Simulation summary

formula; symmetry; system; method; remark; result
rutile GeO2; P42/mnm; Ga on Ge's site next to interstitial H, charge 0, C1 symmetry, local vibrational mode: the 2nd highest of 3, a bend or wag of H across its bond to O; r2SCAN meta-GGA; -; "deuterium isotopic shift Δν in the harmonic approximation (D substituted for the defect H) -345.9 cm-1; harmonic frequency ratio r = ω(H)/ω(D) for deuterium substitution of the defect's hydrogen 1.373; change in harmonic vibrational frequency on ¹⁸O labelling of one ¹⁶O lying 0.98 Å from the H of the defect -1.9 cm-1"
Mo(CO)6 adsorbed on Ge(100)-(2×1), with one Cl on each dimer atom; -; coverage 0.78 per nm², intact; HSE06-D3//r²SCAN+rVV10; not checked against measurements; adsorption energy, defined as E(adsorbate/surface) − E(surface) − E(free adsorbate) -0.50 eV
RuAl(201); Pm-3m; unreconstructed, vicinal to Al-ended (100), second lowest-energy edge termination in PBEsol at midway chemical potentials, whose least coordinated atom is Al with 8 neighbours, with 0.5 fewer Al atoms per period than the crystal and its terraces would have; DFT (PBEsol); not checked against measurements; surface energy (chemical potentials midway between the pure elements' limits) 2.2 J/m²
amorphous InGaZnO4 (cooled at 270 K/ps); -; "In atom (bonded to 5 O; 3.36 Å from the defect) at an O vacancy (charge +2; the missing O was bonded to 3 In and 1 Ga; nearest metals In at 2.2 Å, In at 2.3 Å, Ga at 2.3 Å, In at 2.7 Å and In at 3.4 Å)"; r2SCAN meta-GGA; "not checked against measurements; a learned potential made the glass; the structure isn't a minimum in HSE06; without the cell's charged background, about 0.2 eV higher per unit of positive charge; with the core hole its sign may differ"; "In 1s binding energy shift in the initial-state approximation, relative to the In mean in the pristine film 0.80 eV; initial-state ΔBE(In 1s) vs. the same atom without the defect 0.19 eV"
aqueous [Al(C6H4O2)(H2O)4]⁺; -; "octahedral, singlet, ligand bound by 2 phenolic O; ligand, in any protonation state: catecholate"; B3LYP-D4/C-PCM with no outer waters; -; "shortest bond length from Al to the ligand's phenolic O 1.826 Å; longest bond length from Al to the ligand's phenolic O 1.832 Å; shortest aluminum–water bond length 1.932 Å; longest Al–OH2 bond length 1.983 Å"
Al; Fm-3m; Sb on Al's site at the intrinsic stacking fault on (111), relative to its site in the bulk; r²SCAN (VASP); not checked against measurements; "segregation energy in a hexagonally stacked layer 1.2 Å from the fault centre -0.116 eV; site energy at 3.5 Å from the fault center (cubic stacking) -0.016 eV; site energy at 5.8 Å from the fault center (cubic stacking) -0.022 eV; site energy at 10.4 Å from the fault center (cubic stacking) 0.007 eV"
aniline adsorbed on hydroxylated monoclinic ZrO2(-111), with 4.5 bridging OH per nm²; -; molecularly adsorbed at 0.75 per nm²; r²SCAN+rVV10; a bond of the surface opens; "sum of the net atomic Bader charges over the adsorbate 0.07 e; adsorbate-induced shift of the vacuum level -0.15 eV"
Mo(NtBu)2(NMe2)2 adsorbed on amorphous HfO2 with 6.7 OH per nm²; -; molecularly adsorbed at 0.42 per nm²; r²SCAN+rVV10; "not checked against measurements; one small patch, and a learned potential made the glass; at best metastable, as a reacted form is lower in r2SCAN+rVV10"; adsorption energy, defined as E(adsorbate/surface) − E(surface) − E(free adsorbate) -1.70 eV
reaction BH2(OH)(g) → BH2(g) + OH(g); -; -; CCSD(T)//ωB97X-D3(BJ); not checked against measurements; 0 K bond dissociation energy 6.47 eV
gas-phase reaction ScF3 → ScF2 + F; -; -; ωB97M(2)//PBE0-D3(BJ); not checked against measurements; bond dissociation enthalpy, ΔH_298 651.8 kJ/mol
gaseous InMe2(SiMe3); -; name: dimethyl(trimethylsilyl)indium; B2GP-PLYP-D3(BJ)//ωB97X-D3(BJ); not checked against measurements; "ionisation energy (vertical) 7.99 eV; adiabatic IE 7.16 eV; adiabatic electron affinity Eea 0.42 eV; anion vertical electron detachment energy (VEDE) 1.07 eV"
bare beta-Ga2O3(010); -; reaction Ga* + HfCl4(g) → [1 Hf in Ga's place, with 1 Cl adsorbed]* + GaCl3(g) at a top Ga atom (originally bonded to 3 O), cell area 1.37 nm²; r²SCAN+rVV10; "not checked against measurements; the surface is metastable, as it has a lower form"; ΔE_conv -2.09 eV